First-principles data

compound & system & theory & remark & charge transition level above the a-InGaZnO$_4$ VBM for +2 → +3, at the fixed geometry of the initial charge state [eV] & energy gained by relaxing the defect in charge state +3 from the geometry of charge state +2 [eV] & total mass-weighted displacement, +3/+2 [amu^½ Å] \\
\hline
N_O near the a-SiO$_2$/a-InGaZnO$_4$ interface & site with 1 Ga and 2 In neighbors in amorphous InGaZnO$_4$, 1.3 Å away from interface 1 & HSE06 & one site in one model; a metastable level; the glass itself may hold the carrier; includes a wider rearrangement of the stack; not converged with the cell's size; this method missed its lab check; includes rebonding & -0.10 & 1.93 & 24.0 \\